DFT results

Calculations on Sb3AsTe3 (space group R-3m) with r2SCAN+rVV10 yield a mass density of 6.39 g/cm³, a signed distance to the hull of all other phases (positive above) of 22 meV per atom, a cohesive energy per atom of 2.78 eV/atom and a density of states at the Fermi level of 0.04 per eV per atom.
Calculations on Mg3Ta6O11 (space group P-3m1) with r2SCAN+rVV10 yield a mass density of 9.45 g/cm³, a signed distance to the hull of all other phases (positive above) of 4 meV per atom and a cohesive energy per atom of 7.06 eV/atom.
With DFT (r2SCAN), we obtain for orthorhombic Sn7Cu2Sr3 (space group #65) a mass density of 6.36 g/cm³, a signed distance to the hull of all other phases (positive above) of 46 meV per atom, a cohesive energy per atom of 3.42 eV/atom and a density of states at the Fermi level of 0.36 per eV per atom.
With r2SCAN+rVV10, we obtain for tetragonal Ga8IrSc2 (space group #123) a mass density of 7.55 g/cm³, a signed distance to the hull of all other phases (positive above) of 1 meV per atom, a cohesive energy per atom of 4.21 eV/atom and a density of states at the Fermi level of 0.32 per eV per atom.